Simulation summary

crystal & space group & case & method & remark & result \\
\hline
wurtzite AlN & - & Al-site Ga neighboring a missing Al atom (Ga$_\text{Al}$–v$_\text{Al}$), charge -2, spin 1/2, about Cs symmetry, nucleus: N with 2 Al at 1.86 Å and 1 Ga at 1.92 Å, with the most spin & HSE & - & isotropic hyperfine parameter A$_{iso}$ of ¹⁴N 33.3 MHz; ¹⁴N anisotropic hyperfine constant b (A∥ = a + 2b) 37.4 MHz; ¹⁴N quadrupole coupling constant e²qQ/h 4.97 MHz; nuclear quadrupole coupling asymmetry η 0.29; Voronoi atomic spin population ρ 0.820 electrons; s contribution to the site's PAW-sphere spin magnetisation 0.022 electrons \\
zinc-blende BN & - & B-site Si neighboring a missing N atom (Si$_\text{B}$–v$_\text{N}$), charge +1, spin 1/2, about Cs symmetry, nucleus: N with 3 B at 1.55 to 1.58 Å and 1 Si at 1.81 Å, 2.97 Å from the atom with the most spin, mean of 2 alike & HSE & - & isotropic hyperfine parameter A$_{iso}$ of ¹⁴N 9.89 MHz; ¹⁴N anisotropic hyperfine constant b (A∥ = a + 2b) 1.40 MHz; ¹⁴N quadrupole coupling constant e²qQ/h -0.83 MHz; nuclear quadrupole coupling asymmetry η 0.34; Voronoi atomic spin population ρ 0.024 electrons; s contribution to the site's PAW-sphere spin magnetisation 0.003 electrons \\
hexagonal GaN & - & N-site As neighboring N-site P (As$_\text{N}$–P$_\text{N}$), charge +1, spin 1/2, about C1 symmetry, nucleus: N with 4 Ga at 1.92 to 1.97 Å, 3.32 Å from the atom with the most spin & PBEsol on HSE06 geometries & - & isotropic hyperfine parameter A$_{iso}$ of ¹⁴N 9.12 MHz; ¹⁴N anisotropic hyperfine constant b (A∥ = a + 2b) 3.22 MHz; ¹⁴N quadrupole coupling constant e²qQ/h 0.28 MHz; Voronoi atomic spin population ρ 0.065 electrons \\
β-N$_{4}$Si$_{3}$ & P6$_{3}$/m, no. 176 & Si-site B neighboring Si-site Mg (B$_\text{Si}$–Mg$_\text{Si}$), charge -2, spin 1/2, about Cs symmetry, nucleus: N with 1 B at 1.56 Å, 1 Si at 1.74 Å and 1 Mg at 2.00 Å, with the most spin & DD-PBE0 on HSE06 geometries & - & isotropic hyperfine parameter A$_{iso}$ of ¹⁴N 27.1 MHz; ¹⁴N anisotropic hyperfine constant b (A∥ = a + 2b) 38.2 MHz; ¹⁴N quadrupole coupling constant e²qQ/h 5.08 MHz; Voronoi atomic spin population ρ 0.792 electrons \\
N$_{2}$OSi$_{2}$ & Cmc2$_{1}$, no. 36 & Si-site P neighboring Si-site P (P$_\text{Si}$–P$_\text{Si}$), charge +1, spin 1/2, about C1 symmetry, nucleus: N with 1 P at 1.66 Å and 2 Si at 1.74 to 1.75 Å, 1.66 Å from the atom with the most spin & PBEsol on HSE06 geometries & this charge is never the stable one & isotropic hyperfine parameter A$_{iso}$ of ¹⁴N 30.3 MHz; ¹⁴N anisotropic hyperfine constant b (A∥ = a + 2b) 5.60 MHz; ¹⁴N quadrupole coupling constant e²qQ/h -2.59 MHz; Voronoi atomic spin population ρ 0.112 electrons \\
monoclinic HfO$_{2}$ & P2$_{1}$/c, no. 14 & Hf-site Ca neighboring O-site N (Ca$_\text{Hf}$–N$_\text{O}$), charge +1, spin 1, on the O site with 3 Hf at a mean 2.08 Å, about C1 symmetry, nucleus: N with 1 O at 1.26 Å, 2 Hf at 2.30 to 2.93 Å and 1 Ca at 2.37 Å, part of the defect and with the most spin & r2SCAN on HSE06 geometries & in a test radical the isotropic part was over 25% off the all-electron value & isotropic hyperfine parameter A$_{iso}$ of ¹⁴N 42.0 MHz; ¹⁴N anisotropic hyperfine constant b (A∥ = a + 2b) -19.1 MHz \\
bixbyite In$_{2}$O$_{3}$ & - & O-site N neighboring a missing In atom (N$_\text{O}$–v$_\text{In}$), charge 0, spin 1, on the In site with 6 O at a mean 2.19 Å, about C1 symmetry, nucleus: N with 1 O at 1.24 Å and 2 In at 2.50 to 2.54 Å, part of the defect and with the most spin & PBEsol on HSE06 geometries & - & isotropic hyperfine parameter A$_{iso}$ of ¹⁴N 14.8 MHz; ¹⁴N anisotropic hyperfine constant b (A∥ = a + 2b) -14.6 MHz; ¹⁴N quadrupole coupling constant e²qQ/h 1.74 MHz; Voronoi atomic spin population ρ 1.109 electrons \\